| formula | symmetry | system | functional | remark | result |
|---|---|---|---|---|---|
| Zn6TeS4Se | Cm | - | DFT (PBEsol) | - | volume per atom 21 Å3/atom |
| HfZr$_2$SiC$_4$ | P3m1, No. 156 | -0.75% equibiaxial strain in (11$\bar{2}$0) | r2SCAN meta-GGA | - | ε$_{zz}$ (z normal to the (11$\bar{2}$0) plane) 0.747 % |
| ZnPb3S4 | C2/m | - | DFT (PBEsol) | - | incompressibility 41 GPa |
| MnAu$_5$ | P$\bar{6}$2m, No. 189 | at 3 GPa | HSE06 hybrid DFT | - | calculated E$_g$ 0.0 eV |
| Sc$_4$YN$_5$ | I4/m, No. 87 | - | r2SCAN meta-GGA | doubtful | m$_e$* 0.24 m0 |
| MoSTe | Cm, No. 8 | under uniaxial strain of -3% in the [010] direction | r2SCAN+D3(BJ) | without LO-TO splitting | highest-frequency Γ mode without LO–TO splitting 419 cm-1 |
| Cs$_2$H$_6$GeO$_6$ | R$\bar{3}$, No. 148 | - | optPBE-vdW | - | incompressibility 20 GPa |
| Co$_3$Ir | P$\bar{6}$m2, No. 187 | - | r2SCAN+rVV10 | - | net spin moment 1.5 Bohr magnetons per atom |
| CdHg$_4$Zn$_3$S$_8$ | R3m, No. 160 | - | Stillinger-Weber (force field) | - | elastic tensor component C$_{44}$ 25.15 GPa; Poisson's ratio ν$_H$ in the Hill approximation 0.336; v$_L$ (polycrystal) 4.419 km/s; v$_t$ (polycrystal) 2.194 km/s; Debye temperature from elastic constants 258.0 K |
| SnPbSi$_2$O$_8$ | Cmm2, No. 35 | - | HSE06 hybrid DFT | - | v$_t$ (polycrystal) 4.195 km/s; Debye temperature from elastic constants 642.4 K |
| 1T-platinum ditelluride | - | +0.75% shear, axes [1$\bar{1}$00] and [11$\bar{2}$0] | DFT (PBEsol) | - | lowest q = 0 optical phonon frequency ν$_{opt}$ (minus sign if imaginary) 104.1 cm-1 |
| CsRbLi$_2$Zn$_2$O$_4$ | C222, No. 21 | - | r2SCAN meta-GGA | - | m$_e$* 0.34 m0 |
| In$_3$Al$_3$P$_5$Bi | Cm, No. 8 | - | HISS | - | calculated lowest direct bandgap 1.457 eV; hole effective mass (harmonic mean over directions) 0.266 m0 |
| Sr$_2$SbBr | I4$_1$/amd, No. 141 | - | DFT (PBEsol) | - | formation energy -1.5 eV/atom |
| Hf$_2$TiIr$_9$ | P$\bar{3}$m1, No. 164 | - | PET-OMAD-S (machine-learned potential) | - | incompressibility 280 GPa |
| LiCu$_2$VS$_3$Se | Cm, No. 8 | - | DFT (PBEsol) | - | Voigt–Reuss–Hill shear modulus 13.50 GPa; Hill-averaged Young's modulus 34.85 GPa; max. Γ phonon freq. (computed cell) 469.9 cm-1; energy relative to the composition-weighted average of Cu$_3$VS$_3$Se and Li$_3$VS$_3$Se in their R3m forms -5.184 meV per atom; Poisson's ratio ν$_H$ in the Hill approximation 0.290; v$_L$ (polycrystal) 3.604 km/s |
| B$_4$As$_3$P | Cm, No. 8 | - | r2SCAN+D3(BJ) | doubtful: it includes the strain energy of another functional's geometry | formation energy -0.2 eV/atom |
| Sc$_4$Au$_6$CuAg | I4mm, No. 107 | - | HSE06 hybrid DFT | - | volume per atom 18 Å3/atom |
| ScAlB$_2$N$_4$ | Pm, No. 6 | - | AM05 | doubtful: it includes the strain energy of another functional's geometry | energy relative to the composition-weighted average of ScAl$_3$N$_4$ and ScB$_3$N$_4$ in their Pm forms 105.4 meV per atom |
| HfTi$_2$Cu$_2$NiAl$_3$ | Amm2, No. 38 | - | DFT (PBEsol) | - | DOS within ~0.2 eV of E$_F$ 0.530 states/eV per atom; Voigt–Reuss–Hill shear modulus 75.61 GPa; Hill-averaged Young's modulus 192.8 GPa; Poisson's ratio ν$_H$ in the Hill approximation 0.275; v$_L$ (polycrystal) 5.995 km/s; v$_t$ (polycrystal) 3.338 km/s |
| CsRbK2ZnSb2 | R3m | - | M05-2X | - | calculated lowest direct bandgap 3.198 eV |
| Ge5SSe3Te | I4mm | - | SOGGA | doubtful: the gap is so narrow that the bands may be crossed or inverted | calculated E$_g$ 0.0 eV |
| Hg$_7$S$_3$SeTe$_3$ | R3m, No. 160 | - | DFT (PBEsol) | - | volume per atom 30 Å3/atom |
| Ti$_2$TaWN$_2$ | P4mm, No. 99 | - | DFT-LDA | - | volume per atom 12 Å3/atom |